{"formula": "GeSi2N4", "sg": "No. 9", "case": "uniaxial strain ε = +0.8% along [100]", "xc": "PBE", "maximum first-shell Si–neighbour separation r_max [angstrom]": 1.789, "avg. transverse strain εT [%]": -0.277}
{"formula": "TiSi", "sg": "No. 65", "case": "under biaxial strain of -0.8% in the (010) plane", "xc": "PBEsol", "maximum first-shell Si–neighbour separation r_max [angstrom]": 2.799, "strain component in the direction normal to (010) [%]": 1.114}
{"formula": "GeSiN2O", "sg": "No. 4", "case": "under biaxial strain of +0.75% in the (100) plane", "xc": "PBE", "maximum first-shell Si–neighbour separation r_max [angstrom]": 1.750, "strain component in the direction normal to (100) [%]": -0.419}
{"formula": "ordered Li2MgSi0.5Sn0.5", "sg": "No. 35", "case": "uniaxial strain ε = +2% along [001]", "xc": "PBEsol", "maximum first-shell Si–neighbour separation r_max [angstrom]": 3.494, "avg. transverse strain εT [%]": -0.643}
{"formula": "orthorhombic tridymite (SiO2)", "sg": "C2221", "case": "+2% biaxial strain in the (100) plane", "xc": "PBE", "maximum first-shell Si–neighbour separation r_max [angstrom]": 1.628}
{"formula": "TiVSi4", "sg": "No. 38", "case": "under biaxial strain of -2.4% in the (010) plane", "xc": "PBEsol", "maximum first-shell Si–neighbour separation r_max [angstrom]": 3.004, "strain component in the direction normal to (010) [%]": 2.047}
{"formula": "ZrSiO4", "sg": "No. 65", "xc": "PBEsol", "maximum first-shell Si–neighbour separation r_max [angstrom]": 1.884}
{"formula": "W2MoSi6", "sg": "C222", "case": "+2.4% biaxial strain in the (100) plane", "xc": "PBEsol", "maximum first-shell Si–neighbour separation r_max [angstrom]": 2.738, "strain component in the direction normal to (100) [%]": -1.130}
{"formula": "ordered Zr0.25Ti0.75Si0.75Ge0.25", "sg": "No. 6", "case": "under biaxial strain of +1.5% in the (010) plane", "xc": "PBEsol", "maximum first-shell Si–neighbour separation r_max [angstrom]": 2.902, "strain component in the direction normal to (010) [%]": -1.127}
{"formula": "CoNiSi4", "sg": "No. 12", "case": "under biaxial strain of -0.75% in the (001) plane", "xc": "PBEsol", "maximum first-shell Si–neighbour separation r_max [angstrom]": 2.728, "strain component in the direction normal to (001) [%]": 0.768}
{"formula": "GeSi2O6", "sg": "C2", "case": "-4.5% biaxial strain in the (001) plane", "xc": "PBEsol", "maximum first-shell Si–neighbour separation r_max [angstrom]": 1.632, "strain component in the direction normal to (001) [%]": 1.674}
{"formula": "TaTiSi2", "sg": "No. 65", "xc": "LDA", "maximum first-shell Si–neighbour separation r_max [angstrom]": 2.936}